DFT results

| Formula | Symmetry | Theory | Result |
|---|---|---|---|
| KCaTa2O6 (potassium calcium tantalum oxide) | Pmn21, orthorhombic | r²SCAN | ΔR between polarizations at 633 nm 5 points; average interband ε2 from 800 to 2500 nm 0.7; mean absorption cross section per unit volume of a small sphere in water at wavelengths from 700 to 1350 nm 42.7 μm² per μm³; mean absorption cross section per unit volume of a small sphere in water at wavelengths from 400 to 700 nm 3.0 μm² per μm³ |
| half-Heusler SnCuMg | - | r²SCAN | ΔR between polarizations at 633 nm 0 points; a* minus b* in the CIE L*a*b* colour space 60 |